DFT results

formula; system; theory; remark; result
Si3N4 on (001) silicon; "N atom (bonded to 1 H at 1.01 Å and 2 Si at 1.69 to 1.70 Å; 4.4 Å into the amorphous Si3N4 from the interface) in a stack"; HSE; one small model of the interface; intrinsic-atomic-orbital (IAO) charge of N (ground state) -1.05 e
film of SiO2 on (110) Si0.75Ge0.25 fully strained to Si; "Si atom (bonded to 2 Si at 2.34 to 2.35 Å and 2 Ge at 2.38 to 2.39 Å; 6.7 Å into the Si0.75Ge0.25 from the interface) in a stack"; PBEsol ΔSCF on HSE06 geometries; "atoms' shifts narrowly missed their lab check; one small model of the interface; the frozen core made Si's shifts 12% too large in test molecules"; "core-level Si 2p binding-energy shift (relative to the mean line inside the Si0.75Ge0.25) 0.04 eV; initial-state part of the Si 2p shift (relative to the mean line inside the Si0.75Ge0.25) 0.05 eV; final-state (screening) part of the Si 2p shift (relative to the mean line inside the Si0.75Ge0.25) -0.01 eV"